DFT results

formula & symmetry & theory & remark & ΔE relative to the P63 configuration [meV/atom] \\
\hline
GeSiO4 & P312 & rigid-ion Morse (force field) & doubtful & -1.059 \\